Calculated properties

3C-SiC, Br substitutional on C (BrC), charge +3, no free-carrier scattering by PBEsol (partly with r2SCAN force constants) + T-matrix and Boltzmann transport (remark: the same calculation in r2SCAN missed its lab check on dopants that give free carriers; the defect's scattering is probably a little low; may not be converged in the phonon mesh; rough, as it's largely extrapolated to long waves; from a small supercell, whose images affect the defect strongly) → lattice thermal conductivity at 300 K for a defect concentration of 1 × 10²¹ cm⁻³ 69.2 W m-1 K-1